Computed values

full-Heusler MnRh2Sb in Fm-3m was studied in SevenNet-l3i5 (machine-learned potential), where its ΔEf equals -0.38 eV/atom.
Within HSE06+D3(BJ), Br2ICl in C2/m (remark: doubtful: it relaxed to a cell whose proportions differ from the given one's by over 8%) is found to have a ΔEf of -0.32 eV/atom.
Within DFT-r2SCAN, NbSi5C4Ge2 in P3m1 is found to have a ΔEf of 0.18 eV/atom.
Within PET-OMAD-S (machine-learned potential), ordered In0.5Al0.5S in Cc is found to have a ΔEf of -0.77 eV/atom.
Within DFT-PBEsol, Ca2Rh2Mg in Immm is found to have a ΔEf of -0.36 eV/atom.
LaGe5 in Immm was studied in DFT-PBEsol, where its ΔEf equals -0.36 eV/atom.
Within DFT-r2SCAN, ScVO4 in C2/m is found to have a ΔEf of -3.06 eV/atom.
Within DFT-PBEsol, BaMgPt2Al in I-4m2 is found to have a ΔEf of -0.79 eV/atom.
MnIn12 in Im-3 was studied in DFT-PBEsol, where its ΔEf equals 0.07 eV/atom.
Within DFT-HSE06, Na2ZnSiS2Se2 in Fmm2 is found to have a ΔEf of -0.93 eV/atom.
Within DFT-PBEsol, Ga3Bi3Te4Se2 in P-1 is found to have a ΔEf of -0.23 eV/atom.
Within BLYP, Sn9Si in R3m (remark: doubtful: it includes the strain energy of another functional's geometry) is found to have a ΔEf of 0.11 eV/atom.
Within r2SCAN+rVV10, Ag3P11 in Cm is found to have a ΔEf of -0.05 eV/atom.
In3BP4 in P-4m2 was studied in DFT-PBEsol, where its ΔEf equals 0.02 eV/atom.
Sr2GeSe4 in P2_1/m was studied in DFT (LDA) (remark: doubtful: it includes the strain energy of another functional's geometry), where its ΔEf equals -1.27 eV/atom.
MgZrZn2 in P4/mmm was studied in DFT-HSE06, where its ΔEf equals -0.19 eV/atom.
TaV2Ge6 in C222 was studied in DFT-r2SCAN, where its ΔEf equals -0.14 eV/atom.
Within DFT-PBEsol, GeSn6C in P3m1 is found to have a ΔEf of 0.47 eV/atom.
Hf4Al2CF in P-3m1 was studied in MS-PBEl, where its ΔEf equals -0.73 eV/atom.
Within PET-MAD-S 1.6 (machine-learned potential), MgScTa in I4mm is found to have a ΔEf of 0.11 eV/atom.
ordered Bi2Se0.5Te2.5 in R-3m was studied in rVV10, where its ΔEf equals -0.26 eV/atom.
MoMnIrNi in Pmmm was studied in DFT-r2SCAN (remark: doubtful), where its ΔEf equals -0.17 eV/atom.
Ga3AlBAs5 in R3m was studied in DFT-HSE06 (remark: doubtful: it includes the strain energy of another functional's geometry), where its ΔEf equals -0.29 eV/atom.
Within PET-OMat-S (machine-learned potential), PtSbTe in Pmn2_1 is found to have a ΔEf of -0.40 eV/atom.